First-principles data

Q: What does DFT (LDA) give for triclinic Al₃GaO₄ [P1, triclinic] ([001] axis strained uniaxially by +1.2%)?
A: The computed band-gap energy is 2.32 eV.

Q: What does HISS give for PbNbP2O8 [C2/m] (remark: doubtful: a missing or small moment may come from starting with too little spin, or none)?
A: The computed band-gap energy is 0.00 eV.

Task: estimate the MS-PBEl result for hexagonal Hf₄AgZnN₂ [P6̄m2, hexagonal].
Answer: computed band-gap energy 0.00 eV

Q: What does DFT-r2SCAN give for tetragonal Ta₄NiAl [I422, tetragonal]?
A: The computed band-gap energy is 0.00 eV.